Simulation summary

When a native K interstitial in potassium lanthanum sulfide (No. 166) is calculated with r²SCAN+rVV10 with HSE06 band edges, the (1+/0) level relative to the valence band maximum is 3.42 eV and the (1+/0) level's depth below the conduction band minimum is 0.07 eV.
We ran DD-RSH-CAM on O-site S in Ge1 O6 Se2 (No. 14) (4e (0.29, 0.71, 0.59)) and found that its (4+/0) level relative to the valence band maximum is 2.35 eV and its (4+/0) level's depth below the conduction band minimum is 5.46 eV.